Crystal, Symmetry, Case, Theory, Electron affinity [eV], expt.
(010) PtPdSe2S2 surface, P21/c, thickness t = 5.6 Å, DFT-LDA, 5.1, -
(001) monoclinic ZrO2 surface, P21/c, thickness t = 10.4 Å, HSE06@PBE, 2.8, ZrO2 (phase not stated): electron affinity 2.07 eV
H4MgCdO4, C2/m, "sheet, 2 layers thick", DFT (PBE), 1.6, -
paralaurionite (HPbOCl), -, "sheet, 2 layers thick", LAK, 2.6, -